Computed values

Crystal & Space group & Theory & Formation enthalpy [eV/atom] \\
\hline
cesium tribromogermanate & Cmc21 & HSE06+D3 & -1.23 \\